DFT results

Sc4Ga2O, thin film exposing the (100) face, thickness: approx. 8 Å, indexing: ordered cell, substitution: Lu for outermost Sc; HISS; density of electronic states g(E) within roughly 0.2 eV on either side of the Fermi level: 0.462 states/eV per atom